Computed values

When a (1 1 0)-oriented surface of SrMgLaIn (No. 216) (11.2 Å thick film) is calculated with HSE03, the calculated bandgap is 0.00 eV. When Ca₃InGa (No. 63) is calculated with r²SCAN, the calculated bandgap is 0.00 eV. When InAl₅ (No. 10) is calculated with HSE06, the calculated bandgap is 0.00 eV. When CsRbPdSe2 (Imm2) is calculated with HSE12, the calculated bandgap is 2.09 eV.